GGA-PBEsol predicts that Hf1 Ni2 Pt1 (space group #123) (using the HfPtPd2 cell parameters) has a lowest optical phonon at the zone centre (negative if imaginary) of 80.60 cm⁻¹. GFN1-xTB (tight binding) gives Be4 Cd1 Te5 (space group #119) (uniaxial ε_[001] = +1.6%, ε⊥ = 0) a lowest optical phonon at the zone centre (negative if imaginary) of 48.17 cm⁻¹.